formula, system, functional, "r(Mo-C), leaving ligand, reactant geometry [Å]", total Mayer-Wiberg bond order to the leaving ligand, relaxed force constant of the bond that breaks [N/m], net charge on the dissociating ligand in the undissociated reactant from Bader analysis [e], D_e (frozen fragment geometries) [kJ mol⁻¹]
the gas-phase reaction Mo(CO)5(thf) → Mo(CO)4(thf) + CO, thf: tetrahydrofuran, PBE0-D3(BJ), 2.041, 0.83, 198, -0.27, 189
the gas-phase reaction Mo(CO)5(SMe2) → Mo(CO)4(SMe2) + CO, -, PBE0-D3(BJ), 2.047, 0.81, 202, -0.25, 187
the gas-phase reaction MoMeF5 → MoF5 + Me, -, PBE0-D3(BJ), 2.117, 0.91, 202, -0.08, 228